First-principles data

Mg3ZnS3O (space group Amm2)
functional: SevenNet-0 (machine-learned potential)
formation energy: -1.45 eV per atom

Mn4Fe8Co3Ni (space group I4mm)
functional: MEAM (force field)
remark: doubtful: it relaxed to a cell whose proportions differ from the given one's by over 8%
shear modulus (Hill average): 59.26 GPa
Young's modulus (Hill average): 159.6 GPa
highest zone-centre vibration of the computed cell: 275.2 cm⁻¹
energy of mixing from MnFe2Co and MnFe2Ni in the P4mm structure: 3.336 meV/atom
Poisson's ratio (Hill average): 0.346

GeNiPtSi (space group #26)
functional: PW91
remark: doubtful: it includes the strain energy of another functional's geometry
formation energy: -0.43 eV per atom

ordered Mg3Sb0.5As1.5 (space group #166)
functional: PET-OMat-S (machine-learned potential)
formation energy: -0.40 eV per atom

ordered In0.5Ga0.5N, slab cut parallel to the (11-20) plane, about 8 Å thick (on the ordered crystal's own axes), with Sc for the outermost In
functional: DFT-PBEsol
theoretical smallest direct gap: 1.398 eV

AlAs2Ga5P4 (space group #156), mercury replacing gallium (site 3 of 5), 1 in 15
functional: PET-MAD-S 1.6 (machine-learned potential)
substitution energy: 1.13 eV

NaMnO2 (space group P2/c), neutral O interstitial, 32-atom cell, from the pure elements
functional: DFT-PBE
formation energy: 1.62 eV

ordered GaTe0.5Se0.5, nanosheet
functional: DFT-PBEsol
remark: doubtful
electron affinity: 4.17 eV